Within r²SCAN+rVV10, BiInS2 (R-3m, No. 166) is found to have an rms atomic displacement of bismuth per Cartesian direction at 298 K of 0.111 Å, an rms atomic displacement of indium per Cartesian direction at 298 K of 0.145 Å and an rms atomic displacement of sulfur per Cartesian direction at 298 K of 0.109 Å.
HfNTi2 (Cmmm, No. 65) was studied in DFT-r2SCAN, where its thermal expansion coefficient along the a axis at 300 K equals 5.9 ppm/K, its coefficient of linear thermal expansion (CLTE) parallel to b at 300 K equals 7.5 ppm/K and its αc(300 K) equals 4.3 ppm/K.
Within DFT-r2SCAN, novgorodovaite (Ca2(C2O4)Cl2·2H2O) is found to have an rms atomic displacement of calcium per Cartesian direction at 298 K of 0.096 Å, an rms atomic displacement of hydrogen per Cartesian direction at 298 K of 0.175 Å, an rms atomic displacement of carbon per Cartesian direction at 298 K of 0.090 Å, an rms atomic displacement of oxygen per Cartesian direction at 298 K of 0.109 Å and an rms atomic displacement of chlorine per Cartesian direction at 298 K of 0.115 Å.
Within HSE06+SOC, n-type carriers in Ga3InO6 (P-1, No. 2) is found to have an absolute Seebeck coefficient S(T = 600 K) at doping level N = 1e+18 cm⁻³ of -411 μV/K, an absolute Seebeck coefficient S(T = 600 K) at doping level N = 1e+19 cm⁻³ of -220 μV/K and an absolute Seebeck coefficient S(T = 600 K) at doping level N = 1e+20 cm⁻³ of -74 μV/K.
Holes in Al2AsP (P-4m2, No. 115) was studied in r²SCAN+SOC, where its peak τ-scaled power factor σS²/τ at 300 K under the constraint abs(S) ≥ 100 μV K⁻¹ equals 14 ×10¹⁰ W/(m K² s).
GaSe2 (P1, No. 1) (at 300 K) was studied in r²SCAN+rVV10, where its cubic-to-harmonic force ratio in percent at classical thermal displacements equals 19, its 4ph percentage of the scattering rate of heat-carrying modes equals 8 and its percentage of lattice thermal conductivity from wave-like tunnelling equals 1.
Al3AsSe3 (Cm, No. 8) was studied in r²SCAN and r²SCAN+rVV10 (remark: signs depend on the cell's orientation), where its Pockels tensor component r42 equals 1.60 pm/V, its Pockels tensor component r11 equals -1.41 pm/V, its Pockels tensor component r23 equals 0.98 pm/V, its Pockels tensor component r31 equals 0.98 pm/V, its Pockels tensor component r53 equals 0.84 pm/V and its Pockels tensor component r51 equals -0.76 pm/V.
CrWO4 (Cmmm) was studied in r²SCAN+U, where its compressive thermal stress along a per unit temperature rise in a fixed cell at 300 K equals 2.2 MPa/K, its thermal pressure coefficient along the b axis at 300 K equals 2.5 MPa/K and its thermal pressure coefficient along the c axis at 300 K equals 3.4 MPa/K.
Within r²SCAN+rVV10, BiInS (C2/m) (at 600 K) is found to have a cubic-to-harmonic force ratio in percent at classical thermal displacements of 27, a 4ph percentage of the scattering rate of heat-carrying modes of 17 and a percentage of lattice thermal conductivity from wave-like tunnelling of 5.
BaCaSb2Zn (Cmc2_1, No. 36) was studied in r²SCAN+rVV10, where its phonon cutoff frequency equals 233 cm^-1, its zone-center wavenumber νLO of the highest longitudinal mode equals 233 cm^-1, its first moment of the normalized phonon density of states equals 115 cm^-1, its θD (from mean phonon frequency) equals 221 K, its maximum phonon gap equals 0 cm^-1 and its zero-point vibrational energy (ZPVE) equals 21.5 meV/atom.
Within r²SCAN and r²SCAN+rVV10, As4BaSr2 (Fdd2, No. 43) is found to have an ion-clamped dielectric constant of 9.79, an ionic contribution to the dielectric constant of 6.10, a real part of the refractive index of 3.13, an optical birefringence of 0.642, an optical reflectivity at photon energies below Eg of 0.266 and an optical polarizability of 37.1 Å³ per formula unit.
AsGeP (P2_1, No. 4) was studied in r²SCAN+rVV10 and r²SCAN (remark: signs depend on the cell's orientation), where its piezoelectric stress coefficient e14 equals 0.13 C/m², its piezoelectric stress coefficient e16 equals 0.01 C/m², its piezoelectric stress coefficient e21 equals -0.05 C/m², its piezoelectric stress coefficient e22 equals -0.06 C/m², its piezoelectric stress coefficient e23 equals -0.07 C/m² and its piezoelectric stress coefficient e25 equals 0.15 C/m².
Within HSE06+SOC, holes in strontium monofluorophosphate (P2_1/c, No. 14) (remark: The holes are so heavy that they may hop rather than move in bands, which the calculation assumes) is found to have an absolute Seebeck coefficient S(T = 600 K) at doping level N = 1e+18 cm⁻³ of 824 μV/K, an absolute Seebeck coefficient S(T = 600 K) at doping level N = 1e+19 cm⁻³ of 626 μV/K, an absolute Seebeck coefficient S(T = 600 K) at doping level N = 1e+20 cm⁻³ of 428 μV/K and an absolute Seebeck coefficient S(T = 600 K) at doping level N = 1e+21 cm⁻³ of 230 μV/K.
Pr2Sn2O7 (Fd-3m) was studied in DFT-r2SCAN, where its formation energy from the elements equals -2.76 eV atom⁻¹.
AlF9Y2 (P-3m1, No. 164) was studied in DFT-r2SCAN (remark: has imaginary modes), where its minimum phonon frequency (negative if imaginary) equals -34 cm^-1, its phonon cutoff frequency equals 694 cm^-1 and its zone-center wavenumber νLO of the highest longitudinal mode equals 694 cm^-1.
InMnS7Y3 (P6_3, No. 173) was studied in DFT-r2SCAN, where its rms atomic displacement of yttrium per Cartesian direction at 298 K equals 0.098 Å, its rms atomic displacement of manganese per Cartesian direction at 298 K equals 0.104 Å, its rms atomic displacement of indium per Cartesian direction at 298 K equals 0.100 Å and its rms atomic displacement of sulfur per Cartesian direction at 298 K equals 0.094 Å.